Simulation summary

We ran r2SCAN-D4/SMD//B3LYP-D4 on the aqueous-phase reaction of H2O with Ge(GeH3)(OH)2-GeH3 (Ge cluster model) that breaks the Ge-Ge bond (no explicit water beyond the model, etchant concentration 1 mol·L⁻¹, direct mechanism, no adduct formed) (remark: this method missed its lab check; the change with temperature is unreliable; ωB97M-V's barriers for Ge and SiGe are far above those from measured etch rates) and found that its log10 of the pseudo-first-order Eyring rate constant per bond in s⁻¹ at 80 °C in pure water is -11.2 and its log10 of the pseudo-first-order Eyring rate constant per bond in s⁻¹ at 160 °C in pure water is -7.5.

We ran ωB97M-V/C-PCM//B3LYP-D4 on the aqueous cleavage of the Y-O bond of YF2(H2O)-OY(OH)2(H2O) (a cluster model of Y2O3) by HF (3 further explicit waters, etchant at 1 mol/L, a path on which the metal first binds the new group) (remark: this method missed its lab check; the change with temperature is unreliable; the metal has fewer neighbors than in many solids, so may react far more easily than its film; the metal may hold too few waters; ωB97M-V's barriers on metals are below measured ones; forms with a further bridge, which can be much lower, were left out) and found that its base-10 logarithm of the per-bond Eyring rate in s⁻¹ at 80 °C and an etchant concentration of 1 mol L⁻¹ is 4.3.

When solution-phase (water) cleavage of Ge-H in cluster Ge(SiH3)3-H representing SiGe, by H2O aided by NH3 (explicit solvation by 3 extra waters, 1 molar etchant, direct channel, not via an adduct) is calculated with ωB97M-V/C-PCM//B3LYP-D4 (remark: this method missed its lab check; the change with temperature is unreliable; ωB97M-V's barriers for Ge and SiGe are far above those from measured etch rates), the base-10 logarithm of the per-bond Eyring rate in s⁻¹ at 80 °C and an etchant concentration of 1 mol L⁻¹ is -11.6.

When Si-O bond scission in Si(CH3)2(OH)-OSi(OH)3 (low-k OSG cluster model) by aqueous HF in the presence of HCl (reactants plus 3 explicit H2O, preformed etchant complex conc. 1 M, associative mechanism) is calculated with PBE0-D3(BJ)/SMD//B3LYP-D4 (remark: this method missed its lab check; the change with temperature is unreliable), the log10 of the Eyring rate constant per bond (s⁻¹) at 80 °C and 1 M preassociated etchant is 2.8.